Computed values

Crystal	Symmetry	System	Method	Result
tetragonal Ni5ZrAs	P4/mmm, no. 123	neutral Ni vacancy (V_{Ni}) (12-fold site), 28 atoms/cell	HSE06 hybrid DFT	DOS within ~0.4 eV of E_F 0.315 states/eV per atom
monoclinic NbTaZr	Cm, no. 8	-	DFT-LDA	DOS within ~0.4 eV of E_F 1.372 states/eV per atom
D019 SnTi3	-	Cd substituting for Sn (Cd_{Sn}), 1 out of 6	AM05	DOS within ~0.4 eV of E_F 1.224 states/eV per atom
orthorhombic ZnFe14Ge	Cmmm, no. 65	neutral Fe vacancy (V_{Fe}) (site 6 of 6), 32 atoms/cell	vdW-DF-C09	DOS within ~0.4 eV of E_F 0.934 states/eV per atom; degree of spin polarisation around E_F -17.53 %; net μ_spin per cell 63.09 Bohr magnetons; maximum site-projected spin moment 2.554 Bohr magnetons